cubic CsFeO₂ by r2SCAN linear response -> width of the magnon spectrum calculated by linear response 213 meV, Weiss temperature from linear-response exchange parameters -1749 K, linear-response magnon speed 68.9 km/s
Ca₂CuO₂Br₂ (#139) by r2SCAN linear response -> width of the magnon spectrum calculated by linear response 527 meV, Weiss temperature from linear-response exchange parameters -278 K, linear-response magnon speed 169.5 km/s
TiICl2 (Cmcm) by r2SCAN linear response -> width of the magnon spectrum calculated by linear response 424 meV, Weiss temperature from linear-response exchange parameters -376 K, linear-response magnon speed 193.7 km/s, linear-response MFA antiferromagnetic transition temperature T_N 495 K
CuCd₂O₂Cl₂ (#139) by r2SCAN linear response -> width of the magnon spectrum calculated by linear response 491 meV, Weiss temperature from linear-response exchange parameters -247 K, linear-response magnon speed 166.0 km/s, linear-response MFA antiferromagnetic transition temperature T_N 466 K